First-principles data

r²SCAN+rVV10 run on niobium trisulphide-I finished: bulk/shear modulus ratio = 1.66, speed of sound (longitudinal) = 4.54 km/s, shear wave velocity = 2.62 km/s, v_m = 2.91 km/s, Debye temperature = 324 K, minimum lattice thermal conductivity κ_min = 0.76 W/mK
r²SCAN + spin-orbit coupling run on As1 Cl6 Cs3 (space group #14) finished: spin splitting ΔE_VB = 0.00 meV, valence-band spin-splitting constant = 0.00 eV Å, SOC-induced conduction-band spin splitting = 0.00 meV, conduction-band spin-splitting constant α = 0.00 eV Å
r²SCAN+U run on BaPuCl5 (space group C2/c) finished: net magnetic moment μ = 0.7 μB per atom
DFT (r2SCAN) run on Y-Pt compound Y3Pt (space group #63) finished: nearest-neighbour Y–Pt distance = 2.89 angstrom